GGA-PBE gives the (100) surface of GaAl2As3 (I-4m2) (4.1 Å film) an ionization potential of 5.51 eV.
GGA-PBEsol predicts that the CuPt-type GaInP2 (11-20) surface (4.1 Å thick film) has an ionization potential of 5.52 eV.
LAK gives a sheet of CdPSe3 (R-3) (2 layers) an ionization potential of 6.08 eV.
GGA-PBEsol gives the AlGaScN3 (110) surface (I4mm, #107) (8.6 Å thick film) an ionization potential of 4.16 eV.
optB88-vdW gives a sheet of MoW2S6 (Cm, #8) (layer number N = 1) an ionization potential of 5.98 eV.
GGA-PBE gives the (100) surface of In2Ga2AlAs5 (Imm2) (6.2 Å film) an ionization potential of 4.76 eV.
HSE predicts that the titania (11-20) surface (P6222, #180) (9.5 Å thick film) has an ionization potential of 8.26 eV. When TiO2 (anatase, I41/amd) is measured, the ionisation energy is 7.3 eV (valence band maximum relative to vacuum).
DFT-LDA gives the (100) surface of GeSc2Se2Te2 (Imm2) (8.4 Å film) an ionization potential of 4.78 eV.
DFT-LDA predicts that the cotunnite strontium fluoride (010) surface (3.8 Å thick film) has an ionization potential of 8.80 eV. As measured, SrF2 (Fm-3m) has an ionisation energy of 10.96 eV (printed as work function, Fermi energy plus half the gap).
GGA-PBEsol gives the silicon dioxide (100) surface (Pna21, #33) (5.1 Å thick film) an ionization potential of 8.42 eV. Measurements on SiO2 (amorphous) find an ionisation energy of 9.4 eV.
r²SCAN gives a (0001) film of Li3Bi (about 8 Å thick, with Na for the outermost Li) an ionization potential of 1.89 eV.
PBE0@PBE predicts that the (100) surface of rutile GeO2 (P42/mnm) (8.9 Å film) has an ionization potential of 10.19 eV.
HSE06@PBE predicts that the magnesium sulphide (10-10) surface (P63mc, #186) (3.5 Å thick film) has an ionization potential of 5.45 eV.
GGA-PBEsol gives the (001) surface of rutile MgF2 (P42/mnm) (10.7 Å film) an ionization potential of 7.82 eV.
r²SCAN gives the Al3In3P3Sb2As (10-10) surface (P31m, #157) (12.6 Å thick film) an ionization potential of 4.87 eV.
GGA-PBE predicts that the (11-20) surface of hexagonal CsMgCl3 (P63/mmc) (14.9 Å film) has an ionization potential of 6.79 eV.